Computed values

compound  symmetry  method  calculated bandgap energy [eV]
Ba3CaTe2Se2  Cmmm  AM05  1.99